Calculated properties

| formula | symmetry | case | theory | remark | phonon-limited resistivity at 300 K [μΩ cm] |
|---|---|---|---|---|---|
| As2 Ba2 Ni1 Zn1 | #187 | - | r²SCAN | doubtful | 111.1 |
| Ba2ZnSbO6 | Fm-3m | - | GGA-PBEsol | doubtful | 93.8 |
| Ti2MoSn | Cmcm | - | r²SCAN | doubtful | 42.9 |
| Mo1 Pd1 Zr2 | #123 | - | r²SCAN | - | 21.8 |
| Au1 C2 S1 Ti4 | #187 | lattice fixed to that of V4AuC2S | r²SCAN | - | 57.9 |
| C4 Hf3 Ta1 | #221 | - | r²SCAN | - | 16.6 |
| LaNi4Si | Cmmm | - | GGA-PBEsol | - | 25.6 |
| Al7 Sr2 Zn1 | #115 | - | GGA-PBEsol | - | 18.9 |